{"formula": "PtZnGa", "sg": "P42/mmc", "xc": "r²SCAN", "ε_2 at 0.5 eV excluding the intraband (Drude) term": 43, "ε_2 at 0.75 eV excluding the intraband (Drude) term": 48, "ε_2 at 1 eV excluding the intraband (Drude) term": 49, "ε_2 at 1.25 eV excluding the intraband (Drude) term": 33, "ε_2 at 1.5 eV excluding the intraband (Drude) term": 21, "ε_2 at 2 eV excluding the intraband (Drude) term": 11}